a Si dangling bond (backed by two O and one Si) with added F near the interface of SiO2 on Si0.75Ge0.25(110) strained to Si, 1.4 Å into the amorphous SiO2 from interface 1 by r²SCAN (remark: one site in one model; the site was built around H, so may be tight; a lower structure may be missing; not checked against measurements) => binding energy (positive if bound) relative to interstitial F 9.5 Å into the Si0.75Ge0.25 (Fermi level at the VBM of Si0.75Ge0.25) 3.72 eV, binding energy (positive if bound) relative to interstitial F 9.5 Å into the Si0.75Ge0.25 (Fermi level at mid-gap of Si0.75Ge0.25) 4.05 eV, binding energy (positive if bound) relative to interstitial F 9.5 Å into the Si0.75Ge0.25 (Fermi level at the CBM of Si0.75Ge0.25) 3.85 eV